DFT results

F-43m GaSb with [C_Sb] = 1.1×10²¹ cm⁻³ (6.25% of Sb sites), ordered neutral dopants, r2SCAN+rVV10 lattice parameters of the pristine host, spin-orbit coupling neglected
functional: HSE06 on r2SCAN geometries
remark: not checked against measurements
number of valence-band holes per acceptor: 1
theoretical undoped host band gap: 0.838 eV

InAlP2 (P-4m2) with Mg on 3.12% of the In sites (3.4×10²⁰ cm⁻³), ordered alloy, periodic array of neutral dopants, at the undoped r2SCAN lattice, no spin-orbit coupling
functional: TASK on r2SCAN geometries
remark: not checked against measurements
number of valence-band holes per acceptor: 1